- HfCl4 adsorbed on Si(100)-(2×1), with one H on each dimer atom, coverage 0.85 per nm², intact: r²SCAN+rVV10 shortest bond from adsorbate Hf to surface H 2.32 Å, largest change in Hf-Cl bond length on adsorption 0.020 Å